Simulation summary

Compound & System & Functional & Remark & Result \\
\hline
baddeleyite-type HfO2 & complex of a Si atom occupying a Hf lattice site and a W atom occupying a Hf lattice site, overall spin moment 0 μB when the defect charge is +2, 1 μB when it is +1 & DD-r²SCAN + one-dimensional multiphonon theory with HSE06 coupling & from an extrapolated curve; other routes probably dominate; such values missed their lab check badly, and real capture can be far faster & direct multiphonon electron capture cross-section at 300 K, charge state +2 1.9e-22 cm² \\
α-Al2O3 & complex of a C atom occupying an O lattice site and an O vacancy defect, overall spin moment 1 μB when the defect charge is +3, 0 μB when it is +2 & HISS + one-dimensional multiphonon theory with HSE06 coupling & it has rearranged away from the named sites; one charge is never the lowest (negative U); the repulsion is overstated; such values missed their lab check badly, and real capture can be far faster & hole capture cross-section σp at 300 K via direct multiphonon emission, defect charge q = +2 before capture 1.3e-23 cm² \\
monoclinic Ga2O3 & Zn atom occupying a Ga lattice site, Ga site with 4 O ligands, mean bond length 1.84 Å, net spin moment 2 μB when the charge is +1 and 1 μB when it is 0, metastable geometry at charge 0 & r²SCAN + one-dimensional multiphonon theory with HSE06 coupling & one charge would lose its carrier to a band; the host also self-traps holes; from an extrapolated curve; such values missed their lab check badly, and real capture can be far faster & hole capture cross-section σp at 300 K via direct multiphonon emission, defect charge q = 0 before capture 3.6e-18 cm² \\